First-principles data

Q: What does HSE06 give for a (100)-oriented film of SrPd$_2$InSn (film thickness ~9 Å, plane indexed on the ordered lattice)?
A: The near-Fermi-level density of states (DOS, window half-width ≈ 0.2 eV) is 0.481 states/eV per atom.

Task: estimate the PBEsol result for a (010)-oriented film of HfZr$_3$Nb (≈14-Å-thick layer with the outermost Zr substituted by Sc, indices in the ordered crystal's lattice basis).
Answer: near-Fermi-level density of states (DOS, window half-width ≈ 0.2 eV) 1.467 states/eV per atom